DFT results

monoclinic (P21/c) ZrO2 with Ce on 6.25% of the cation sites, with the dopants filling adjacent cation planes in turn, normal to the polar phase's c axis, stress-free, Zr30Ce2O64 cell by PBEsol (remark: not checked against measurements) -> energy relative to the polar orthorhombic Pca2_1 phase -37.8 meV per formula unit
Si$_{0.5}$Ge$_{0.5}$(100) (2×1) reconstruction with one Cl on each atom of the dimers, etch step (*Si)2GeCl2 + Cl(g) → (*Si)GeCl3 + *Si• (Cl• breaking the Ge-Si back bond, from the Ge side; once the site has reacted with 1 Cl2), at a site where one Ge atom starts bonded to Cl at 2.14, Cl at 2.24, Si at 2.37, Si at 2.46 Å, 1.22 nm² cell by HSE06-D3(BJ)//r²SCAN+rVV10 (remark: this method missed its lab check on barriers; includes the strain of a crowded layer; its electronic state is in doubt; one random arrangement of the alloy; semilocal DFT tends to lower or remove radicals' barriers; the etchant has already bound at the start; the path was followed in a higher electronic state; the saddle covers only part of the step; the saddle may be that of another motion) -> transition-state energy relative to the final state, E$_{TS}$ − E$_{FS}$ 1.05 eV
Ba$_{2}$Mg$_{17}$ in R-3m, rhombohedral, r2SCAN structure by LAK + Boltzmann transport with a constant mean free path (remark: not checked against measurements) -> transverse orbital magnetoresistance Δρ/ρ at Bλ = 100 T nm (averaged over three axes) 11 %, transverse orbital magnetoresistance Δρ/ρ at Bλ = 1000 T nm (averaged over three axes) 210 %, orbital LMR at B × MFP = 100 T nm (mean of three axes) 6.0 %, orbital LMR at B × MFP = 1000 T nm (mean of three axes) 64 %
hexagonal close-packed Ti, r2SCAN structure by r2SCAN (remark: the lattice has imaginary phonons at 295 K in one or more functionals) -> ⟨v$_{F}$⟩ 3.73 ×10⁵ m/s
gaseous FeS2, name: iron disulfide by B2GP-PLYP-D3(BJ)//ωB97X-D3(BJ) (remark: the quintet is spin-contaminated, so the true gap may differ much; a ground state's spin is unsure) -> electronic energy of the quintet relative to the triplet 0.15 eV
nitrogen substituting for oxygen in amorphous indium gallium zinc oxide (In:Ga:Zn = 1:3:2), at an O site originally bonded to Ga at 1.82 Å, Zn at 1.99 Å, Zn at 2.00 Å, Zn at 2.02 Å by r2SCAN (remark: a learned potential made the glass; not checked against measurements, and a related check on crystals missed; one site in one model) -> O vacancy filling energy relative to ½N$_{2}$ (q = 0 empty, q = -1 filled, E$_{F}$ at the CBM, negative if exothermic) 0.05 eV, O vacancy filling energy relative to ½N$_{2}$ (q = +2 empty, q = -1 filled, E$_{F}$ at the CBM, negative if exothermic) 0.19 eV
clean (0001) surface of ruthenium, reaction Hf(NO3)4 → HfN4O12* (with its ring open) at a full inhibitor layer of (dimethylamino)trimethylsilane (bound by SiMe3(NMe2) → SiC5H14N* + ½ H2; 1.9 per nm²), less one molecule per cell,, 1.57 nm² cell, gas at 10 Pa by transition-state theory on optB88-vdW//r²SCAN+rVV10 (remark: not checked against measurements; an upper limit; other bonds change too; with estimated vibrations) -> log10(r$_{net}$ / s⁻¹) per site at 150 °C, competing reactions neglected 4.1, log10(r$_{net}$ / s⁻¹) per site at 250 °C, competing reactions neglected 4.0, log10(r$_{net}$ / s⁻¹) per site at 350 °C, competing reactions neglected 4.0
the gas-phase dissociation ZrHCl⁻ → ZrH + Cl⁻ by ωB97M-V//ωB97X-D3(BJ) (remark: not checked against measurements; a ground state's spin is unsure) -> E$_{diss}$ at 0 K 2.80 eV
the aqueous oxidation of the Ge-Ge bond of Ge(GeH3)3-GeH3 (a cluster model of germanium) by HO2⁻, 3 further explicit waters, etchant at 1 mol/L, multistep oxidation by PBE0-D3(BJ)/SMD//B3LYP-D4 (remark: this method missed its lab check; ωB97M-V's barriers for Ge and SiGe are far above those from measured etch rates) -> Gibbs free energy of activation ΔG‡ at 25 °C for the greatest climb from the reactants or any previously reached minimum 107.4 kJ/mol, log10 of the pseudo-first-order Eyring rate constant per bond in s⁻¹ at 25 °C and 1 mol/L etchant -6.0
amorphous In-Ga-Zn oxide (In:Ga:Zn = 3:1:2), In atom (bonded to 6 O; 3.58 Å from the defect) at an O vacancy holding one H (charge +1; as H on metal; the missing O was bonded to 3 In and 1 Zn; nearest metals Zn at 2.0 Å, In at 2.2 Å, In at 2.5 Å, In at 2.5 Å and In at 3.6 Å) by r2SCAN (remark: not checked against measurements; a learned potential made the glass; without the cell's charged background, about 0.2 eV higher per unit of positive charge; with the core hole its sign may differ) -> In 1s XPS binding energy shift (initial-state approximation) referenced to the mean of all In sites in the defect-free film -0.32 eV, initial-state ΔBE(In 1s) vs. the same atom without the defect 0.04 eV
a shorted capacitor of polar (Pca21) Hf0.5Zr0.5O2 (001) between Mo(110) electrodes, 8 cation planes thick, ordered alloy, bcc Mo strained to fit the film, abrupt single-domain model, polarization counted from cubic fluorite, with Nb in place of all the outermost cations and 1/2 O added for each outermost cation at its top interface, polarized away from the top interface, planes counted from the interface that the polarization points away from by r²SCAN+rVV10 (remark: not checked against measurements) -> average cation charge from Bader analysis in cation layer 1 2.47 e, average cation charge from Bader analysis in cation layer 2 2.67 e, average cation charge from Bader analysis in cation layer 3 2.67 e, average cation charge from Bader analysis in cation layer 4 2.67 e, average cation charge from Bader analysis in cation layer 5 2.67 e, average cation charge from Bader analysis in cation layer 6 2.67 e
atom of antimony in place of silicon at the coincidence boundary between (0001)-oriented ruthenium and the Si-terminated (111) face of CoSi$_{2}$, one solute atom per 0.86 nm², matched at 7:13 surface cells, rotated by 5.2°, Ru strained by 2% and 2% by RPBE (remark: not checked against measurements; an idealized interface, with no sites tried inside the Ru) -> impurity segregation energy at the most favourable site with respect to a substitutional lattice site in bulk CoSi$_{2}$ (negative = exothermic) -0.40 eV